At the optB88-vdW//rev-vdW-DF2 level, the reaction CH3OH* → CH2OH* + H* on Ru(10-15) precovered with 1.2 chd per nm² (1.69 nm² cell, chd: 1,3-cyclohexadiene) (remark: the same calculation in rev-vdW-DF2 missed its lab check on clean surfaces' barriers; the clean surface's cell may differ in width) shows an energy of the transition state less that on the clean surface, both relative to the gas of 0.34 eV.

According to BEEF-vdW on rev-vdW-DF2 geometries, an ordered monolayer of the alcohol C12H26O (R-OH → RO* + ½ H2, R = dodecyl) on clean Rh(111) (remark: not checked against measurements; a small difference, which magnifies errors) has a reaction energy per added molecule (on going from 4.02 to 4.60 per nm², negative if favourable) of -0.2 eV and a reaction energy per added molecule (on going from 4.60 to 5.36 per nm², negative if favourable) of -1.2 eV.

At the r²SCAN level, an O atom (bonded to 1 In, 1 Ga and 2 Zn; 3.15 Å from the defect) at an O vacancy holding one H (charge -1; as H on metal; the missing O was bonded to 3 In and 1 Zn; nearest metals In at 2.0 Å, Zn at 2.4 Å, In at 2.4 Å, In at 2.5 Å and Zn at 2.9 Å) in amorphous indium gallium zinc oxide with an atomic ratio of In:Ga:Zn = 2:1:3 (remark: such values missed their lab check; a learned potential made the glass; metals trap two of the electrons, and in HSE06 such forms are almost never as stable as charge +1; includes a lasting rearrangement of the glass) shows a quadrupole coupling C_Q of ¹⁷O of 2.63 MHz and a field-gradient asymmetry η of 0.51.

At the RPBE//r²SCAN+rVV10 level, the ligand transfer F* + CH3COOH → CH3COO* + HF, which hands CH3COO to a top Hf atom (originally bonded to 5 F and 3 O) on fluorinated m-HfO2(-111) with 18.3 F/nm² (1.31 nm² surface cell) (remark: not checked against measurements; includes a rearrangement after desorption; other bonds change too; the ligand ends on another atom; the starting site has a lower form; the surface is metastable, as it has a lower form) shows a desorption energy of the gaseous product of -0.76 eV.